Simulation summary

With optB88-vdW, we obtain for Ag1 Cu1 In1 (P3m1, #156) (cell parameters taken from NiCuIn) a DOS within ~0.2 eV of EF of 0.224 states/eV per atom and a mean magnitude of the group velocity on the Fermi surface of 12.63 10⁵ m/s.
With PBE, we obtain for a free-standing 2D crystal of Ga1 In1 Te2 a mean NN distance of 2.725 Å, a z_max − z_min of the atomic positions of 5.330 Å, a lattice constant a of 4.255 Å and a ⟨dNN⟩ (Te site, 3-fold coordination) of 2.800 Å.
With PBE, we obtain for Ge1 N8 Si5 (Pm, #6) (+1.5% [010] uniaxial strain) a mean atomic volume of 11 Å³/atom.
Calculations on Zn4GeSiO8 (I-4) (+1.2% shear strain between [001] and [100]) with rigid-ion Morse (force field) yield an elastic strain energy of 0.368 meV/atom and a shear component of the stress tensor of 0.823 GPa.
Calculations on Hf1 S3 Se1 Sn1 (Cm, #8) (under biaxial strain of -1% in the (001) plane) with rev-vdW-DF2 (remark: doubtful) yield a DOS within ~0.2 eV of EF of 0.159 states/eV per atom.
With r2SCAN, we obtain for TiTaNbC3 (I4mm) (+1.6% biaxial strain in the (001) plane) a DOS within ~0.2 eV of EF of 0.324 states/eV per atom, an elastic strain energy of 11.83 meV/atom and an average of the two in-plane principal stresses (tension taken as positive) of 10.56 GPa.
With PBE+D3(BJ), we obtain for Ge3 N4 O2 Si1 (P1, #1) (-0.8% [010] uniaxial strain) (remark: doubtful) a harmonic average of the effective mass of holes over crystal directions of 2.674 m0.
With PW91, we obtain for Ga1 N3 Sc1 Y1 (Imm2, #44) (remark: doubtful: it includes the strain energy of another functional's geometry) a heat of formation of -1.1 eV/atom.
With LDA, we obtain for lonsdaleite Si (under biaxial strain of +3% in the (0001) plane) a min. optical phonon freq. at Γ (imag. as negative) of 93.40 cm^-1.
With LDA, we obtain for Al2 Ba1 Hf1 O6 (Imm2, #44) a mean atomic volume of 11 Å³/atom.
Calculations on a free-standing 2D crystal of Se2 Ta1 with PBEsol yield a work function Φ of 5.4 eV.
Calculations on In4AlSb5 (Imm2) (at 0.5 GPa) with PET-OMAD-S (machine-learned potential) yield a mean atomic volume of 33 Å³/atom.